First-principles data

ωB97M-V/SMD//B3LYP-D4 run on the intermediate in the aqueous cleavage of the Sn-N bond of Sn(OH)3-NHSn(OH)3 (a cluster model of the oxidised surface of a nitride of Sn) by H2O2 (keeping its O-O bond), 3 further explicit waters, etchant at 1 mol/L, a path on which the metal first binds the new group; at this point: with the bond whole and a new group other than water on the metal finished: Sn-N Wiberg bond order (bond to the leaving group) = 0.48